Task: estimate the PBE0-D3(BJ)//ωB97X-D3(BJ) result for the gas-phase formation of SiH(OCH3)3 and AlH2(CH3O) from Si(OCH3)4 and AlH3 via ligand exchange (remark: not checked against measurements; the saddle lies below the separated products).
Answer: singlet TS enthalpy relative to isolated reactants (T = 298 K) -33.4 kJ mol⁻¹

Q: What does LAK on r2SCAN geometries give for an O atom (of a hydroxyl; neighbours Zn at 2.11 Å (which has 3 O), In at 2.16 Å (5 O), Ga at 2.28 Å (5 O); H at 0.965 Å; 0.97 Å from the defect) at interstitial H (charge -1; as a hydroxyl; nearest metals Zn at 2.6 Å, In at 2.7 Å, Ga at 2.7 Å, Zn at 2.8 Å and Ga at 2.9 Å) in low-density amorphous InGaZnO4 (4.75 g/cm³) (remark: such values missed their lab check; a learned potential made the glass; metals trap two of the electrons, and in HSE06 such forms are almost never as stable as charge +1; includes a lasting rearrangement of the glass)?
A: The ¹⁷O quadrupole coupling constant (C_Q) is -7.09 MHz and the ηQ is 0.58.

Task: estimate the ωB97X-D3(BJ) result for the reactant complex of the gas-phase oxygen transfer WO3 + CO → WO2 + CO2 (total electron spin 0).
Answer: molar entropy at 298 K and 1 bar referenced to the isolated reactants -137.1 J/(mol K), d(W–C) of the additional bond between the reactants 2.24 Å, MBO(W–C) for the additional bond between reactants 1 and 2 0.45 and Hirshfeld charge of the first reactant fragment -0.34 e

Q: What does PBEsol ΔSCF on r2SCAN+rVV10 geometries give for a Br atom (in Br3Hf; bonded to Hf; accepting an H bond from O; Br-Hf 2.56 Å; one of 2 alike) of the adsorbed product of the step O-H* + HfBr4 → O-HfBr3* + HBr on α-Al2O3 (0001) (hydroxylated, bridging OH: 15.3 nm⁻²) (adsorption density 0.73 nm⁻²) (remark: not checked against measurements; the product may have lower forms)?
A: The Br 3d5/2 binding energy shift relative to Br bonded to Hf in gas-phase HfBr4 is -3.08 eV.

Q: What does HSE06 on r2SCAN geometries give for an O atom (bonded to 2 Ga and 2 Zn; 2.71 Å from the defect) at an O vacancy holding one H (charge -1; as H on metal; the missing O was bonded to 1 In and 2 Ga; nearest metals Ga at 1.9 Å, In at 2.0 Å, Ga at 2.7 Å, Zn at 3.1 Å and Zn at 3.3 Å) in In-Ga-Zn oxide (amorphous, 2:1:1 metal atomic ratio) (remark: such values missed their lab check; a learned potential made the glass; it may ionize in a larger cell; metals trap two of the electrons, and in HSE06 such forms are almost never as stable as charge +1)?
A: The ¹⁷O quadrupole coupling constant (C_Q) is -3.67 MHz.

Task: estimate the PBE0-D3(BJ)//ωB97X-D3(BJ) result for the gas-phase dissociative electron attachment e⁻ + YCl2(OiPr) → YCl(OiPr) + Cl⁻ (remark: not checked against measurements).
Answer: minimum energy thermochemically required for the reaction at 0 K 1.68 eV

Task: estimate the hybrid DFT (HSE06) result for a Cu dopant on a Mg site (Cu(Mg)) in MgO (magnesium oxide) (remark: this method missed its lab check on levels).
Answer: zero-phonon line energy E_ZPL for capture of a hole by the defect with charge -1 3.83 eV, reorganisation energy λ for hole capture by a centre of charge -1 1.37 eV, mean phonon energy ħω for hole capture at q = -1 69 meV, Huang–Rhys factor (lower bound) for hole capture in the -1 charge state 19.9, classical activation barrier to radiationless hole capture at a centre of charge -1 1.10 eV and emission peak energy for radiative hole capture in charge state -1 2.46 eV

Task: estimate the r2SCAN+rVV10 result for the reaction Ru(chd)(CO)3 → Ru(chd)(CO)2* + CO (Ru(chd)(CO)3 = tricarbonyl(1,3-cyclohexadiene)ruthenium) on β-Si3N4(0001) with 6.0 OH and 6.0 NH per nm² (1.50 nm² cell) (remark: not checked against measurements; the slab has a lower form).
Answer: reaction energy with the products still adsorbed, referenced to the separated reactants 0.71 eV, E(separated products) − E(separated reactants) 0.88 eV and energy required to desorb the gaseous product 0.16 eV

Q: What does ωB97X-D3(BJ) give for gaseous AlPhCl⁻ (singlet, anion of: chloro(phenyl)aluminium)?
A: The r(Al-C) (center to ligand) is 2.059 Å, the distance between the aluminum and chlorine atoms is 2.287 Å and the C-Al-Cl bond angle is 97 deg.

Q: What does HSE06 on r2SCAN+rVV10 geometries give for an isolated slab with 4 metal-atom layers built from bulk ferroelectric Pca21 HfO2 in the (010) orientation (polar along c, each face carrying 2 H2O per 26 Å² surface cell) (remark: not checked against measurements; sensitive to the arrangement of H; the k-mesh can miss a band edge)?
A: The VBM depth below the mean vacuum level of the two faces is 8.10 eV, the χ (mean of both faces) is 1.83 eV and the calculated energy gap (counting any surface states) is 6.27 eV.

Task: estimate the ωB97X-D3(BJ) result for gaseous MnOBr2⁺ (quintet, rearranged, cation of: dibromooxomanganese).
Answer: lowest Hirshfeld spin population on a single Br atom -0.04 and highest Hirshfeld spin population among the bromine atoms 0.07

Task: estimate the rev-vdW-DF2 result for NH3 adsorbed on Mo(110) precovered with 12.5 CO per nm² (1.12 nm² cell).
Answer: Bader charge on the adsorbate (net) 0.16 e, ΔWF on adsorption -0.06 eV and highest-frequency harmonic mode of the adsorbate 3413 cm^-1

Q: What does scalar-relativistic MP2 give for a homonuclear pair of neutral manganese atoms in isolation (b = 0 trajectory on the lowest electronic state found, as a function of relative translational energy) (remark: not checked against measurements)?
A: The distance of closest approach at 100 eV is 0.879 Å, the distance of closest approach at 300 eV is 0.691 Å, the distance of closest approach at 1000 eV is 0.510 Å and the distance of closest approach at 3000 eV is 0.3502 Å.

Q: What does LAK on r2SCAN geometries give for a Zn atom (bonded to 3 O at 1.85 to 2.03 Å) in In-Ga-Zn oxide (amorphous, 2:2:1 metal atomic ratio) (melt-quench model no. 3, without defects) (remark: such values missed their lab check; a learned potential made the glass)?
A: The nuclear quadrupole coupling constant C_Q of ⁶⁷Zn is 47.2 MHz.

Task: estimate the DFT (r2SCAN) result for an unsupported (111) film with a thickness of 0.73 nm, made of W in Im-3m (decomposed using atomic-sphere projections, conduction along [10-1] at 300 K, film of 8 atomic planes) (remark: magnetic here, unlike the bulk, perhaps spuriously; functionals differ widely on its moments).
Answer: fraction of the ballistic conductance carried by layer 1 from the top 17.7 %, fraction of the ballistic conductance carried by layer 2 from the top 10.3 %, fraction of the ballistic conductance carried by layer 3 from the top 14.1 % and fraction of the ballistic conductance carried by layer 4 from the top 7.8 %

Q: What does rev-vdW-DF2 give for the surface reaction HCl_ads → Cl_ads + H_ads on the Si termination of IrSi(011) (cell parameters b < a < c) (remark: this method missed its lab check)?
A: The forward barrier Ea,fwd, referenced to the adsorbed reactant is 0.08 eV and the apparent activation barrier, referenced to the gas-phase reactant is -0.26 eV.

Task: estimate the DFT-PBEsol result for gallium-doped wurtzite Al0.67Sc0.33N (8.33% of cation sites) ((0001)-oriented film at -1% epitaxial strain, biaxial, one Al28Sc16Ga4N48 special quasirandom structure, uniform switching through the hexagonal layered (h-BN-type) phase).
Answer: ferroelectric polarization Ps along c, half of the total reversal 2P_s 116.9 μC/cm2

Q: What does r2SCAN+rVV10 give for the reaction N-H* + PH2(tBu) → N-PH2* + isobutane (PH2(tBu) = (tert-butyl)phosphine) on a-Si2N2O surface with 1.7 NH2 nm⁻², 3.4 OH nm⁻² and 3.4 NH nm⁻² (supercell area of 1.18 nm²) (remark: this method missed its lab check on barriers; its edge-sharing tetrahedra may be unusually reactive; one patch of a glass that a learned potential made; the slab has a lower form)?
A: The activation energy from the adsorbed state is 3.14 eV and the apparent activation energy relative to the separated reactants is 2.60 eV.

Task: estimate the HSE06 on r2SCAN+rVV10 geometries result for an SnS-type monolayer of SnTe (at -2% strain along the armchair axis with the other axis held, in a form with no polar shift, on the polar form's lattice) (remark: not checked against measurements; rough at this method's coarser settings).
Answer: E − E_polar 4.82 meV per 4-atom cell

Q: What does r2SCAN+rVV10 give for a surface Ru atom (bonded to 6 Al and 4 Ru, and to C and Al of the adsorbate; 0.2 Å above the adsorbate-free surface's top heavy atom) beside intact adsorbed AlMe2Cl on pristine RuAl (110) facet (adsorption density 1.00 nm⁻²) (remark: at best metastable, as a reacted form is lower)?
A: The smallest bonded Ru–Al distance is 2.57 Å, the length of the longest ruthenium–aluminum bond is 2.72 Å, the shortest Ru–Ru bond length is 2.93 Å, the longest Ru–Ru bond length is 3.12 Å, the distance from surface Ru to the bonded C atom of the adsorbate is 2.35 Å and the distance from surface Ru to the bonded Al atom of the adsorbate is 2.51 Å.

Task: estimate the DFT-PBEsol result for O diffusion along the Σ13 (31-40)[0001] symmetric tilt grain boundary in hcp Ru (remark: the same calculation in r2SCAN missed its lab check).
Answer: interstitial O migration energy along [0001] 0.95 eV and interstitial O migration energy along [5-720] 1.79 eV

Task: estimate the TASK result for interstitial H near the HfO2/Si(001) interface (0.3 Å into the Si from interface 1, the upper (001) face of Si against HfO2, bonded to 1 O at charge +1, bonded to 2 Hf at charge -1) (remark: one site in one model; shallow levels aren't counted; its depth differs with its charge).
Answer: Fermi-level-independent charge state within the band gap of Si 1 e

Q: What does r2SCAN+rVV10 give for a stack of α-In2Se3-type In2S3 (fourfold side up), α-In2Se3-type In2S3 (fourfold side down) and α-In2Se3-type In2S3 (fourfold side up) (bottom to top) in AcBbA BcCaB CbAaC stacking (anion positions in capital letters, lowest atomic plane first) (remark: not checked against measurements)?
A: The valence band edge Ev relative to the upper vacuum level (at fractional position 0.39 along the line from Γ to K) is -5.680 eV, the layer 1 character of the valence-band maximum (bottom layer = 1) is 0.00 %, the layer 2 character of the valence-band maximum (bottom layer = 1) is 50 %, the layer 3 character of the valence-band maximum (bottom layer = 1) is 50 %, the Γ-valley conduction band edge Ec relative to the vacuum level on the upper side is -4.387 eV and the fraction of the CBM probability density in layer 1 from the bottom is 40 %.

Q: What does hybrid DFT (HSE06) give for oxygen vacancy in TiN(001)/monoclinic ZrO2(010)/TiN(001) capacitor stack with 5.5 nm⁻² of additional oxygen (in monoclinic ZrO2, 9.7 Å from the outermost electrode layer at interface 1, site with 4 Zr nearest neighbours, areal density 9.2×10¹³ cm⁻²) (remark: one site in one model; not checked against measurements)?
A: The formation energy at the Fermi energy of the electrode, using the O2 molecule as the chemical potential reference is 6.24 eV, the gettering energy of this site's O into the electrode on an inner N site, the N moving towards the interface or into it (negative if exothermic) is 5.32 eV, the scavenging energy for moving this site's O into an existing N vacancy in the electrode (negative = favourable) is 1.79 eV and the O transfer energy from this site to the nearer interface (negative = favourable) is 4.30 eV.